{"compound": "CaO2", "space_group": "C2/c", "method": "DFT (r2SCAN)", "mh* (16° from a) [m_e]": 1.6, "b-axis hole effective mass [m_e]": 4.2, "hole effective mass mh* at 16° from the (001) normal [m_e]": 5.4}